First-principles data

| formula | symmetry | system | method | remark | substitution energy [eV] |
|---|---|---|---|---|---|
| InGa2P2As | Pmm2 | S substituting for As (next to 4 Ga), 1 in 4 | HSE06 hybrid DFT | doubtful: it includes the strain energy of another functional's geometry | 0.82 |
| Rh$_{4}$SiP | R$\bar{3}$m | carbon incorporated on the phosphorus sublattice (C$_{P}$), 1 out of 4 | PET-OMat-S (machine-learned potential) | - | 4.15 |